| formula | method | valence offset (film less substrate) [eV] | conduction offset (film less substrate) [eV] |
|---|---|---|---|
| I-42d CuGaTe2(110) on Cmcm TlI(010) | r2SCAN+rVV10 with HSE06 band edges | 0.925 | -0.125 |
| Fd-3m Si(100) on I4/mmm K₂UO₄(001) | r2SCAN+rVV10 with HSE06 band edges | 2.15 | -0.0218 |
| P-43m Cu₃TaSe₄(110) on Fm-3m CeO₂(110) | r2SCAN+rVV10 with HSE06 band edges | 1.78 | 0.701 |
| P-3m1 Li₂CeN₂(0001) on Pn-3m Cu₂O(111) | r2SCAN+rVV10 with HSE06 band edges | 0.152 | 0.878 |
| F-43m ScPtSb(110) on I-42m Zr3GeO8(101) | r2SCAN+rVV10 with HSE06 band edges | 4.00 | -0.935 |
| P-1 HfZrO₄(001) [baddeleyite (001)] on Fd-3m Si(110) | r2SCAN+rVV10 with HSE06 band edges | -3.31 | 0.940 |
| Cmc2₁ Ag₂GeS₃(100) on Pnma GeS(100) | r2SCAN+rVV10 with HSE06 band edges | -0.768 | -0.836 |
| R-3m LiCoO₂(0001) on P6₃/mmc LiNbO₂(0001) | r2SCAN+rVV10 with HSE06 band edges | -2.72 | -0.824 |
| R-3m CdCN₂(01-12) on F-43m LuNiSb(110) | r2SCAN+rVV10 with HSE06 band edges | -1.92 | 1.34 |
| P4₂/nmc HfO₂(100) on Fm-3m BaF₂(110) | r2SCAN+rVV10 with HSE06 band edges | 3.45 | 0.918 |
| I-42d CuAlS₂(101) on P6₃mc ZnO(11-20) | r2SCAN+rVV10 with HSE06 band edges | 1.19 | 1.80 |
| Pm-3m Ca₃PN(110) on P3₂21 SiO₂(10-11), lattice match 2 | r2SCAN+rVV10 with HSE06 band edges | 4.08 | -2.17 |